[r2SCAN] Ge3LaRh6Si in P-6m2: mean Bader basin volume (La) = 19.6 Å³, mean Bader basin volume (Rh) = 16.5 Å³, mean Bader basin volume (Ge) = 13.9 Å³, mean Bader basin volume (Si) = 9.5 Å³
[r2SCAN] La5PtRu2 in I4/mcm: mean Bader basin volume (La) = 24.8 Å³, mean Bader basin volume (Ru) = 26.1 Å³, mean Bader basin volume (Pt) = 36.0 Å³
[r2SCAN] Sr2Ni3CuSn4 in P-4m2: mean Bader basin volume (Sr) = 18.7 Å³, mean Bader basin volume (Ni) = 18.1 Å³, mean Bader basin volume (Cu) = 17.3 Å³, mean Bader basin volume (Sn) = 25.2 Å³
[r²SCAN+U] CoMn(PO4)2 in P1: mean Bader basin volume (Co) = 9.6 Å³, mean Bader basin volume (Mn) = 6.9 Å³, mean Bader basin volume (P) = 2.8 Å³, mean Bader basin volume (O) = 14.6 Å³
[r2SCAN] AuIrMg5 in P4/mmm: mean Bader basin volume (Mg) = 6.9 Å³, mean Bader basin volume (Ir) = 54.3 Å³, mean Bader basin volume (Au) = 44.8 Å³
[r2SCAN] silver orthoperiodate in R-3c: mean Bader basin volume (Ag) = 17.2 Å³, mean Bader basin volume (I) = 8.8 Å³, mean Bader basin volume (O) = 11.5 Å³
[r2SCAN] BiO6PdPt in P-31c: mean Bader basin volume (Bi) = 16.4 Å³, mean Bader basin volume (Pd) = 10.8 Å³, mean Bader basin volume (Pt) = 12.1 Å³, mean Bader basin volume (O) = 12.1 Å³
[r2SCAN] Ni2P2Sr in P4/nmm: mean Bader basin volume (Sr) = 16.0 Å³, mean Bader basin volume (Ni) = 12.6 Å³, mean Bader basin volume (P) = 18.1 Å³